Simulation summary

We ran r2SCAN on a (2 1 $\bar{1}$) slab of lutetium bismuth oxide (LuBi$_{3}$O$_{6}$) (space group P2/c, #13) and found that its surface energy is 0.51 J/m2.
When the (110) surface of BeAlRhSe4 (space group Imma) is calculated with r2SCAN (remark: may be polar), the surface energy is 0.65 J/m2.
We ran r2SCAN on a (1 2 1) slab of rubidium telluride (Rb$_{3}$Te) (space group Pnma, #62) and found that its surface energy is 0.12 J/m2.
When a (2 1 1) slab of cubic perovskite barium ruthenate (space group Pm$\bar{3}$m, #221) is calculated with r2SCAN, the surface energy is 1.22 J/m2.
When a (0 1 0) slab of patronite vanadium tetrasulfide (space group C2/c, #15) is calculated with r²SCAN+rVV10, the surface energy is 0.16 J/m2.
We ran r2SCAN on a (0 1 0) slab of CuAl$_{3}$SiAs$_{4}$Se (space group P1, #1) and found that its surface energy is 0.79 J/m2.
When the (001) surface of CuAu-ordered InGaP2 (space group P-4m2) is calculated with r2SCAN, the surface energy is 1.01 J/m2.
We ran r2SCAN on a (01$\bar{1}$2) slab of strontium cadmium zinc antimonide (SrCdZnSb$_{2}$) (space group P3m1, #156) and found that its surface energy is 0.43 J/m2.
We ran r2SCAN on the (010) surface of Hg2WO4 (space group P21/c) and found that its surface energy is 0.28 J/m2.
When a (1 0 1) slab of Cu$_{3}$GeSe$_{4}$ (space group I$\bar{4}$2m, #121) is calculated with r2SCAN, the surface energy is 0.49 J/m2.
When a (0 1 0) slab of CrHfSbO$_{6}$ (space group Pnc2, #30) is calculated with r²SCAN+U, the surface energy is 1.90 J/m2.
We ran r2SCAN on a (0 0 1) slab of manganese beryllium boride (Mn$_{2}$BeB) (space group Amm2, #38) and found that its surface energy is 2.05 J/m2.